Calculated properties

When TaSi₂C₃ [P3m1, no. 156] is calculated with HSE06, the density of states within about 0.2 eV of the Fermi energy is 0.267 states/eV per atom.
We ran rVV10 on TaMnTe₄ [P2/m, no. 10] and found that its density of states within about 0.2 eV of the Fermi energy is 0.607 states/eV per atom, its spin polarization around the Fermi energy is 7.75 %, its G_Hill is 15.00 GPa, its aggregate Young's modulus Y (VRH) is 38.56 GPa, its maximum spin magnetic moment on a single atom is 3.378 μ_B and its Poisson's ratio (Voigt–Reuss–Hill average) is 0.286.
When Sc₂ZnGa [Fm3̄m, no. 225] is calculated with HSE06, the density of states within about 0.2 eV of the Fermi energy is 0.454 states/eV per atom and the avg. Fermi velocity v_F is 4.706 10⁵ m/s.
We ran r2SCAN on ZrCu2Sn2 [I4/mmm] and found that its density of states within about 0.2 eV of the Fermi energy is 0.382 states/eV per atom.
When W2CuAl5 [P4/mmm] is calculated with PBEsol+SOC, the density of states within about 0.2 eV of the Fermi energy is 0.127 states/eV per atom.
We ran LDA on AlB₃P₂As₂ [P3m1, no. 156] (biaxially strained by +2% in the (0001) plane, cell otherwise fixed) and found that its density of states within about 0.2 eV of the Fermi energy is 0.131 states/eV per atom, its E_strain is 8.592 meV atom⁻¹ and its half-trace of the in-plane stress tensor (compression negative) is 5.157 GPa.
When AgCuSi [F4̄3m, no. 216] is calculated with HSE06, the density of states within about 0.2 eV of the Fermi energy is 0.316 states/eV per atom and the avg. Fermi velocity v_F is 12.91 10⁵ m/s.
When trigonal BaSi2 [P-3m1] is calculated with r2SCAN, the density of states within about 0.2 eV of the Fermi energy is 0.287 states/eV per atom, the avg. Fermi velocity v_F is 5.720 10⁵ m/s, the polarization-averaged intraband plasma energy is 3.409 eV, the free-carrier plasma energy in the ab plane is 3.620 eV, the Drude ħω_p (c-axis component) is 2.941 eV and the direction-averaged ρλ is 28.00 10⁻¹⁶ Ω m².
We ran LDA on LaPdCuZn [R3m, no. 160] ((112̄0) in-plane biaxial strain of -1.2%) and found that its density of states within about 0.2 eV of the Fermi energy is 0.607 states/eV per atom and its avg. Fermi velocity v_F is 4.871 10⁵ m/s.
When Sc3O [P63/mcm] is calculated with MS-B86bl (remark: doubtful: the average over energy may be far from the value at the Fermi level itself, and can even change the other way), the density of states within about 0.2 eV of the Fermi energy is 0.928 states/eV per atom.
We ran SOGGA11 on MgAgAs-type ErPtSb and found that its density of states within about 0.2 eV of the Fermi energy is 2.685 states/eV per atom, its avg. Fermi velocity v_F is 0.671 10⁵ m/s, its spin polarization around the Fermi energy is -91.90 % and its maximum spin magnetic moment on a single atom is 2.655 μ_B.
We ran r2SCAN on Ta₂Si [I4/mcm, no. 140] (+2.4% strain along the [100] axis, no transverse cell relaxation) and found that its density of states within about 0.2 eV of the Fermi energy is 0.501 states/eV per atom, its E_strain is 9.946 meV atom⁻¹ and its σ (uniaxial, tension positive) is 8.139 GPa.
When Ca3PtAl3Sn2 [P-62m] is calculated with HSE06 (remark: doubtful: the average over energy may be far from the value at the Fermi level itself, and can even change the other way), the density of states within about 0.2 eV of the Fermi energy is 0.302 states/eV per atom.
When Ni₆Zn₂N [P4/mmm, no. 123] is calculated with PBEsol, the density of states within about 0.2 eV of the Fermi energy is 0.716 states/eV per atom, the G_Hill is 81.68 GPa, the aggregate Young's modulus Y (VRH) is 216.4 GPa, the stiffness matrix element C11 is 339.6 GPa, the stiffness matrix element C12 is 136.6 GPa and the stiffness matrix element C13 is 166.0 GPa.
When Fe2Co [I4/mmm] is calculated with LDA, the density of states within about 0.2 eV of the Fermi energy is 0.651 states/eV per atom, the avg. Fermi velocity v_F is 3.999 10⁵ m/s, the spin polarization around the Fermi energy is -47.60 % and the maximum spin magnetic moment on a single atom is 2.588 μ_B.
When Ti₃Cu₂ [I4/mmm, no. 139] (at 4 gigapascals) is calculated with optB88-vdW, the density of states within about 0.2 eV of the Fermi energy is 1.047 states/eV per atom.